| crystal | space group | functional | remark | mixing energy relative to Cu3N and Cu3As in the Pm-3m structure [meV per atom] |
|---|---|---|---|---|
| cubic Cu6AsN | Fm-3m | AM05 | doubtful: the cell and its end members may not have kept one structure | 15.42 |